First-principles data

1. CoHfBr6 in P-31c: HSE06 max abs(m) in Co atomic spheres 2.68 μB
2. P in Imma: r2SCAN color coordinate L* 84, a* (CIELAB colour) -1, CIE b* 1, colour coordinate C* (CIELAB) 2
3. BaGd2PdO5 in P4/mbm: r2SCAN Pugh's ratio B/G 2.16, longitudinal wave velocity 5.26 km/s, transverse sound velocity 2.81 km/s, mean sound speed 3.14 km/s, Debye temperature θD 385 K, theoretical minimum κL 1.0 W/m·K
4. TlZnRuCl6 in P312: HSE06 max abs(m) in Ru atomic spheres 0.74 μB
5. TiVIr6 in P4/mmm: r2SCAN color coordinate L* 85, a* (CIELAB colour) 1, CIE b* -2, colour coordinate C* (CIELAB) 2
6. Y2ScVO6 in R3: r2SCAN+U magnetic moment per atom 0.00 μB per atom
7. Li2ScNpCl8 in P2/m: HSE06 calculated Eg 2.69 eV
8. CsKTiS3 in C2/c: HSE06 calculated lowest direct bandgap 2.37 eV, calculated electronic band gap Eg with SOC included 2.36 eV
9. C3H9N9O2 in P21: r2SCAN+rVV10 elastic constant C44 16.2 GPa, elastic constant C55 5.4 GPa, elastic constant C66 6.7 GPa, elastic constant C15 1.0 GPa, elastic constant C25 0.0 GPa, elastic constant C35 10.5 GPa
10. Ag3Zn2Ga6 in R-3m: r2SCAN volume-specific absorption cross-section σ_abs/V of a small sphere in H₂O (400–700 nm) 5.2 μm²/μm³, volume-specific absorption cross-section σ_abs/V of a small sphere in H₂O (700–1350 nm) 1.7 μm²/μm³
11. ordered Ta1.5Nb0.5Co in Fmm2: r2SCAN color coordinate L* 81, a* (CIELAB colour) 1, CIE b* 2, colour coordinate C* (CIELAB) 3
12. Hf3Zr2TaN6 in C2/m: r2SCAN luminous transmittance T_lum for a 10 nm thin film 47 %, hyperbolic bandwidth 0.00 eV, average interband contribution to Im(ε) in the 800–2500 nm range 43